Within PBE0, BeSr6Ba23O30 (P1) is found to have a theoretical band gap of 4.39 eV.